Calculated properties

Within r²SCAN, the (110) surface of cubic perovskite SrTaO3 (space group Pm-3m) is found to have a surface energy of 1.31 J/m². Within r²SCAN+rVV10, a (001)-oriented Be4P2BrCl surface (space group I-42m) is found to have a surface energy of 0.38 J/m². The (332) surface of Ge3Sb4O12 (space group I-43d) was studied in r²SCAN (remark: perhaps lowered by a distortion), where its surface energy equals 0.90 J/m². Within r²SCAN, the (0001) surface of Au2Ti6N5 (space group R-3m) is found to have a surface energy of 0.95 J/m². a (103)-oriented Ca5Mn2O8 surface (space group Immm) was studied in r²SCAN+U (remark: perhaps lowered by a distortion), where its surface energy equals 1.32 J/m². Within GGA-PBEsol, a (20-1)-oriented Li2Mg2Mo3O8 surface (space group Cm) (remark: may be polar) is found to have a surface energy of 1.45 J/m². a (001)-oriented Pb15Zr16TeO48 surface (space group Cm) was studied in r²SCAN (remark: perhaps lowered by a distortion), where its surface energy equals 0.86 J/m². a (210)-oriented KBiSe2 surface (space group Fd-3m) was studied in r²SCAN+rVV10, where its surface energy equals 0.40 J/m². Within r²SCAN, a (100)-oriented CoAl surface (space group P2_13) is found to have a surface energy of 2.09 J/m². a (10-11)-oriented hcp Xe surface (space group P6_3/mmc) was studied in r²SCAN+rVV10, where its surface energy equals 0.08 J/m². Within r²SCAN, a (001)-oriented Re8Al9Ge7 surface (space group P4mm) is found to have a surface energy of 1.60 J/m². Within r²SCAN, the (121) surface of TbRu2P (space group Pnma) is found to have a surface energy of 1.51 J/m². Within r²SCAN, a (111)-oriented Cs2Ni(CN)4 surface (space group I4/mcm) (nonmagnetic calculation) is found to have a surface energy of 0.14 J/m². Within r²SCAN, a (001)-oriented Nb3Cd surface (space group P4/nmm) is found to have a surface energy of 0.79 J/m². a (11-1)-oriented Ti5Al11 surface (space group C2/m) was studied in r²SCAN, where its surface energy equals 1.39 J/m². Within r²SCAN, a (110)-oriented half-Heusler NbCoSn surface (nonmagnetic calculation) is found to have a surface energy of 2.29 J/m². a (010)-oriented Mo3GaSi5 surface (space group Fmm2) was studied in r²SCAN, where its surface energy equals 2.04 J/m². a (100)-oriented CaCu3O4 surface (space group Pm-3n) was studied in r²SCAN+U+rVV10, where its surface energy equals 1.71 J/m². a (013)-oriented LiSi6N4 surface (space group P1) was studied in r²SCAN, where its surface energy equals 1.68 J/m². Within r²SCAN, a (100)-oriented Pt8Ge surface (space group I4/mmm) is found to have a surface energy of 1.68 J/m². Within r²SCAN, a (101)-oriented Cu2SeS surface (space group P-4m2) is found to have a surface energy of 0.49 J/m². Within r²SCAN+rVV10, a (-111)-oriented Co2ZnGa4Ge surface (space group P-1) (nonmagnetic calculation) is found to have a surface energy of 1.26 J/m². a (11-23)-oriented Co4AlSi3 surface (space group R3) was studied in r²SCAN, where its surface energy equals 2.11 J/m². a (001)-oriented K3As2 surface (space group P2_1) was studied in r²SCAN+rVV10, where its surface energy equals 0.17 J/m². Within r²SCAN+rVV10, a (0001)-oriented Cs3B2C6 surface (space group R-3m) is found to have a surface energy of 0.10 J/m². Within r²SCAN, a (112)-oriented Sc2Cu2Ag surface (space group I4/mmm) is found to have a surface energy of 1.44 J/m². a (110)-oriented LiIr3O6 surface (space group Pnnm) was studied in r²SCAN (remark: perhaps lowered by a distortion), where its surface energy equals 1.44 J/m². a (11-20)-oriented Y3Zr2Sn3 surface (space group P6_3/mcm) was studied in r²SCAN, where its surface energy equals 1.47 J/m². a (102)-oriented La2Cu(SeO3)4 surface (space group P2_1/c) was studied in r²SCAN+U+rVV10, where its surface energy equals 0.65 J/m². The (011) surface of LiSrLa3ZnSb2O12 (space group P1) was studied in r²SCAN, where its surface energy equals 1.10 J/m². a (001)-oriented TaMoTe3I surface (space group Pmna) was studied in r²SCAN+rVV10, where its surface energy equals 0.18 J/m². Within r²SCAN+rVV10, a (10-1)-oriented Nb3W2Si3C surface (space group C2/m) is found to have a surface energy of 2.45 J/m².